HSEsol run on RbAgHgTe2 (space group P2/m) finished: calculated min. direct gap = 0.74 eV, crystal density = 6.66 g cm⁻³, E_compound − E_competing phases = 14 meV/atom
r2SCAN+U run on SrCrTeO₆ (space group C2, monoclinic) finished: V/N = 13.6 Å3/atom
r2SCAN+U run on BaLaFeO₃ (space group R3̄m, rhombohedral) finished: calculated min. direct gap = 1.14 eV
G0W0@r2SCAN, before the exciton run on RbTaCl₆ (space group C2/c, monoclinic) finished: calculated G0W0 band gap without excitonic effects = 5.13 eV
HSE06 run on KTlPb2S3 (space group Pm) finished: calculated min. direct gap = 1.12 eV
r2SCAN run on VReGe₂As₂ (space group P2₁/m, monoclinic) finished: E_f = -0.20 eV/atom
r2SCAN run on LuNi (space group Pnma, orthorhombic) finished: crystal density = 10.53 g cm⁻³, E_compound − E_competing phases = -48 meV/atom, cohesion energy = 4.94 eV/atom, electronic DOS g(EF) = 0.58 per eV per atom
PBE run on VIr (space group Pmma, orthorhombic) finished: E_f = -0.47 eV/atom